First-principles data

Calculations on silicon containing 10^18.7 Ga atoms/cm³ and 10^20 Sn atoms/cm³ as grown in a 10^0 bar hydrogen ambient at 750 °C with VASP (PBEsol with hybrid band edges) yield a log10 of the hole concentration in cm⁻³ of 18.57 and a log₁₀(compensating charge density/cm⁻³) of 13.2.